{"compound": "NdCoSb2 (neodymium cobalt antimonide)", "space_group": "P4/nmm, No. 129", "system": "(100) face, film 4.3 angstroms in thickness", "method": "DFT (PBEsol)", "remark": "doubtful: the cells may be in different spin or electronic states, so their differences needn't come from the stated change", "magnetic moment per atom [Bohr magnetons per atom]": 0.73}